Computed values

| crystal | case | theory | result |
|---|---|---|---|
| first intermediate in the aqueous cleavage of the Al-O bond of Al(OH)2(H2O)-OSi(OH)3 (a cluster model of a silicate of Al) by HF with H3O⁺ | 3 further explicit waters, etchant at 1 mol/L, its parts already together, a path on which the metal first binds the new group; at this point: with the bond whole and a new group other than water on the metal | B3LYP-D4/C-PCM | Al-O distance (bond to the leaving group) 1.792 Å; Al-F distance (new bond) 1.749 Å; angle between the new bond and the bond to the leaving group 178 degrees |
| the reactant complex of the gas-phase ligand exchange Al(CH3CH(CH3)O)(CH3)2 + BH3 → AlH(CH3)2 + BH2OCH(CH3)2 | singlet | ωB97X-D3(BJ) | Al-O distance (bond that the reaction breaks) 1.69 Å; Al-O Mayer bond order (bond that the reaction breaks) 1.21; B-H distance (bond that the reaction breaks) 1.29 Å; B-H Mayer bond order (bond that the reaction breaks) 0.53; Al-H distance (bond that the reaction forms) 1.73 Å; Al-H Mayer bond order (bond that the reaction forms) 0.43 |
| second transition state in the aqueous cleavage of the Al-O bond of Al(OH)2(H2O)-OSi(OH)3 (a cluster model of a silicate of Al) by HCl | 3 further explicit waters, etchant at 1 mol/L, its parts already together, a path on which the metal first binds the new group; at this point: H transfer | B3LYP-D4/C-PCM | Al-O distance (bond to the leaving group) 1.918 Å; magnitude of the imaginary frequency 595 cm-1 |
| transition state in the aqueous cleavage of the Al-O bond of Al(OH)2(H2O)-OSi(OH)3 (a cluster model of a silicate of Al) by water (helped by NH3) | 3 further explicit waters, etchant at 1 mol/L, hydrolysis; at this point: Al-O breaks | B3LYP-D4/C-PCM | Al-O distance (bond to the leaving group) 2.657 Å; magnitude of the imaginary frequency 121 cm-1 |
| product complex of the gas-phase ligand exchange Pt(acac)2 + AlH(CH3)2 → PtH(acac) + Al(acac)(CH3)2 | singlet; acac: acetylacetonate | ωB97X-D3(BJ) | Al-O distance (bond that the reaction forms) 1.85 Å; Al-O Mayer bond order (bond that the reaction forms) 1.29 |
| gaseous Al(dmae)⁺ | doublet, cation of: (2-dimethylaminoethoxo)aluminium | ωB97X-D3(BJ) | Al-O distance 1.691 Å; Al-N distance 1.987 Å; N-Al-O angle 93 degrees |
| the transition state of the gas-phase ligand exchange Cu(acac)2 + AlH(CH3)2 → CuH(acac) + Al(acac)(CH3)2 | doublet path, step 1 of 2; acac: acetylacetonate | ωB97X-D3(BJ) | Al-O distance (bond that the reaction forms) 1.90 Å; Al-O Mayer bond order (bond that the reaction forms) 0.50 |
| the product complex of the gas-phase ligand exchange Ir(hfac)(CO)2 + AlH3 → IrH(CO)2 + AlH2(hfac) | singlet; hfac: hexafluoroacetylacetonate | ωB97X-D3(BJ) | Al-O distance (bond that the reaction forms) 1.87 Å; Al-O Mayer bond order (bond that the reaction forms) 1.32 |
| gaseous Al(acac)3 | acac: acetylacetonato | PBE0-D3(BJ) | Al-O distance (centre to ligand) 1.882 Å; intrinsic atomic orbital charge on the central Al 1.31 e; Bader charge on the central Al 2.60 e |
| transition state of the gas-phase reaction Al(CH3CH(CH3)O)(CH3)2 + Si(NH2)4 → Al(NHSi(NH2)3)(CH3)2 + CH3CH(CH3)OH | singlet path; second reactant: a molecular model of an amino group; surface modeled: silicon nitride | ωB97X-D3(BJ) | Al-O distance (breaking bond) 1.89 Å; Al-O Mayer bond order (breaking bond) 0.64; H-N distance (breaking bond) 1.38 Å; H-N Mayer bond order (breaking bond) 0.35; Al-N distance (forming bond) 1.93 Å; Al-N Mayer bond order (forming bond) 0.73 |
| gaseous AlOCl | name: chlorooxoaluminium | ωB97X-D3(BJ) | Al-O distance 1.590 Å; Al-Cl distance 2.054 Å; Cl-Al-O angle 180 degrees |
| gaseous Al(CH3CH(CH3)O)(N(CH3)2)2 | - | PBE0-D3(BJ) | Al-O distance (centre to ligand) 1.69 Å; Al-N distance (centre to ligand) 1.775 Å; intrinsic atomic orbital charge on the central Al 1.27 e; Bader charge on the central Al 2.46 e |